{"formula": "a CuInP2S6-type monolayer of CuInP2S6", "case": "at +2% biaxial strain, in a form with no polar shift, on the polar form's lattice", "xc": "r2SCAN+rVV10", "remark": "not checked against measurements", "energy difference ΔE vs. the polar structure [meV per 10-atom cell]": 317.53}